DFT results

r2SCAN+rVV10 predicts that MgGa2As2Te2S2 in P-3m1 has a shear modulus G of 20 GPa and a Young's modulus of 51 GPa.